Computed values

an O vacancy near the amorphous-Al2O3/bixbyite-In2O3(001) interface (0.1 Å into the bixbyite In2O3 from interface 2, at a site bonded to 1 Al + 2 In) was studied in HISS (remark: one site in one model; the same calculation in HSE06 missed its lab check), where its transition level above valence band of bixbyite In2O3 (+2/0) equals 3.29 eV.
Within RPBE//rev-vdW-DF2, CH3N(CH)CH3 adsorbed on Al/Ru-terminated RuAl(110) (remark: the same calculation in rev-vdW-DF2 missed its lab check) is found to have a formation energy (against CH4(g), NH3(g) and H2(g)) of 3.77 eV.